First-principles data

rhombohedral NiAgF2 in R-3m, No. 166, (11-20) facet, slab thickness = 7.3 Å | r2SCAN | mean NN distance 2.128 Å | separation of the film's two opposite outermost atomic planes 6.093 Å | min. internuclear distance 1.869 Å
tetragonal Sr4ZnIn3 in P4/mmm, No. 123, (110) facet, slab thickness = 11.1 Å | r2SCAN | mean NN distance 3.355 Å | separation of the film's two opposite outermost atomic planes 8.972 Å | min. internuclear distance 3.209 Å
monoclinic CaPb2Br6 in C2/m, No. 12, two-dimensional crystal, 1L | r²SCAN+rVV10 | mean NN distance 2.958 Å | thickness d from the bottommost to the topmost atom 3.415 Å | a 4.315 Å | unit cell dimension b 22.64 Å
hexagonal Ca3CuIn3Si2 in P-62m, No. 189, (10-10) facet, slab thickness = 18.7 Å | r2SCAN | mean NN distance 2.844 Å | separation of the film's two opposite outermost atomic planes 17.65 Å | min. internuclear distance 2.699 Å